Calculated properties

[r2SCAN with HSE06 band edges] zinc-blende GaAs, Cl replacing As, defect formation energy minimized over growth conditions (remark: further charges may be stable): formation energy E_f of the defect with charge +2 for a Fermi level at the top of the valence band = 0.48 eV, formation energy E_f of the defect with charge +1 for a Fermi level at the top of the valence band = 1.62 eV, formation energy E_f of the defect with charge 0 for a Fermi level at the top of the valence band = 2.56 eV, formation energy E_f of the defect with charge -1 for a Fermi level at the top of the valence band = 4.00 eV, formation energy E_f of the defect with charge -2 for a Fermi level at the top of the valence band = 5.77 eV, formation energy E_f of the defect with charge -3 for a Fermi level at the top of the valence band = 7.45 eV